crystal	space group	theory	remark	enthalpy of formation [eV atom⁻¹]
InRhF₆	C2/m, no. 12	r2SCAN+D3(BJ)	-	-2.2
BaAgSn	P2₁3, no. 198	DFT-r2SCAN	doubtful: it includes the strain energy of another functional's geometry	-0.5